compound  space group  system  method  remark  result
ZnIn2GeO6  C2/m  neutral Ge antisite on the In site (Ge(In)), 40-atom supercell, referenced to the pure elements  DFT (LDA)  doubtful: it includes the strain energy of another functional's geometry  formation energy 1.12 eV
V3Co13  Amm2  neutral Co vacancy (Vac(Co)) (site 6 of 7), 32-atom host supercell, V-rich regime  DFT-PBEsol  doubtful  formation energy 2.00 eV
Rb2ThPbS4  P2/m  -  DFT-PBEsol  -  bulk modulus 40 GPa
In2GaAl5N8  Cm  neutral N vacancy (V(N)) (site 7 of 8), 32-atom supercell, referenced to the pure elements  DFT-PBEsol  -  formation energy 3.87 eV
AsOF  Cc  Ge substituting for As, 1 in 12  DFT-PBEsol  doubtful: differences from other cells or methods may come from unequal k-meshes, smearings or other settings  largest spin moment on one atom 0.722 μB
La4InGa3  R-3m  -  DFT-PBEsol  -  formation energy -0.55 eV/atom
Sc2Zn(100) surface  I4/mmm  film 6.5 angstroms in thickness  DFT (LDA)  -  work function 2.64 eV
Hf2ZrNi  P4/mmm  Ti dopant on a Hf site (Ti(Hf)), 1/16 substitution  DFT-r2SCAN  -  lattice constant a 3.181 Å; lattice constant c 7.473 Å; mean distance from the doped site to its 4 nearest neighbours 2.628 Å; change in volume per atom -0.770 %
FeIrGa(10-10) surface  P-62m  film 4.1 angstroms in thickness  DFT-PBEsol  -  surface energy 2.08 J/m2
SnS2  R-3m  Y dopant on a Sn site (Y(Sn)) (site 1 of 2), 1/12 substitution  HSEsol  doubtful  net spin moment of the cell 0.248 μB; largest spin moment on one atom 0.026 μB
In3AlSb4  P3m1  (11-20) surface, 4.5 Å film  DFT-r2SCAN  -  surface energy 0.37 J/m2
InGa3Se4Te2  Cm  neutral In interstitial, 30-atom cell, from the pure elements  DFT-HSE06  doubtful: it includes the strain energy of another functional's geometry  formation energy 1.91 eV
RhCoCuAl3(010) surface  Amm2  film 4.1 angstroms in thickness  PBEsol+DMFT  -  calculated band gap 0.00 eV
Np2Rh2In  P4/mbm  -  DFT-PBEsol  -  lattice constant a 7.468 Å; lattice constant c 3.562 Å; density 13.28 g/cm³; mean distance to the nearest neighbour 2.774 Å; shortest distance between two atoms 2.750 Å
BaSr2CaMg4Co4Ga8  I4/mmm  -  DFT-r2SCAN  -  density of states within about 0.4 eV of the Fermi level 0.519 states/eV per atom; energy of mixing from BaSrMg2Co2Ga4 and SrCaMg2Co2Ga4 in the P4/mmm structure 1.980 meV/atom
AuCuNi3Sn2(010) surface  Cm  film 5.9 angstroms in thickness  DFT-HSE06  doubtful: it includes the strain energy of another functional's geometry  surface energy 1.07 J/m2
MnRh2TeO8  P2/m  neutral O vacancy (V(O)) (next to 1 Mn, 1 Rh and 1 Te), 24-atom simulation cell  DFT-PBEsol  -  density of states within about 0.4 eV of the Fermi level 0.442 states/eV per atom; spin polarisation near the Fermi level 18.26 %; net spin moment of the cell 4.58 μB; largest spin moment on one atom 2.829 μB
CuGa2AsTe2  F222  -  DFT-PBEsol  doubtful: it relaxed to a cell whose proportions differ from the given one's by over 8%  bulk modulus 60 GPa
TiMo3Te8  P-6m2  neutral Ti interstitial, 36-atom cell, from the pure elements  r2SCAN+SOC  doubtful: it includes the strain energy of another functional's geometry  formation energy 1.08 eV
Pd3AuTe8  C2/m  -  DFT-r2SCAN  -  lattice constant a 10.46 Å; lattice constant b 8.185 Å; lattice constant c 8.877 Å
Ba2Ir3O8  C2/m  Cl substituting for O (site 2 of 3), 1 in 16  DFT-r2SCAN  -  substitution energy 1.07 eV
TaWSi  -  (010) film, about 9 Å thick ({100} on the underlying tetragonal axes), with Mo for the outermost Ta  DFT-PBEsol  -  work function 4.21 eV
SrWO4(110) surface  Cmc21  film 11.2 angstroms in thickness  DFT-PBEsol  doubtful: the cells may differ in a second way, such as a distortion that only some of them made, so their differences needn't come from the stated change  calculated smallest direct gap 3.321 eV
HfMo3Se2Te6  P3m1  Br dopant on a Te site (Br(Te)) (site 6 of 6), 1/24 substitution  optB88-vdW  -  density of states within about 0.4 eV of the Fermi level 0.246 states/eV per atom
Hf2TiSiC4(11-20) surface  P3m1  film 8.5 angstroms in thickness  optB88-vdW  -  ionization potential 3.52 eV
NaCuS  P63/mmc  neutral O in an interstitial position (O(i)), 24-atom supercell, referenced to the pure elements  DFT-HSE06  -  formation energy -0.26 eV
LaAuO(11-20) surface  R-3m  film 10.1 angstroms in thickness  DFT-PBEsol  -  ionization potential 3.63 eV
Mo3Co5  Cmmm  -  DFT-PBEsol  -  density of states within about 0.4 eV of the Fermi level 1.041 states/eV per atom; shear modulus (Hill average) 125.5 GPa; Young's modulus (Hill average) 328.3 GPa; highest zone-centre vibration of the computed cell 272.9 cm⁻¹; Poisson's ratio (Hill average) 0.307; longitudinal speed of sound in a polycrystal 6.656 km/s
Ti2Nb5Mo(100) surface  I4/mmm  film 11.4 angstroms in thickness  SOGGA  doubtful: it includes the strain energy of another functional's geometry  surface energy 2.37 J/m2
Hf2CoCuGe2(11-20) surface  P3m1  film 8.1 angstroms in thickness  AM05  -  density of states within about 0.2 eV of the Fermi level 0.582 states/eV per atom
Hf3Zr3FeBi2  P31m  Ti dopant on a Zr site (Ti(Zr)), 1/9 substitution  PET-OMat-S (machine-learned potential)  -  substitution energy 0.43 eV
GaPbIO6(11-20) surface  P312  film 7.8 angstroms in thickness  optPBE-vdW  -  electron affinity 5.22 eV